* Sr₂Cu₂NiO₂Se₂ in I4/mmm, No. 139: r²SCAN net magnetic moment μ 0.1 μB per atom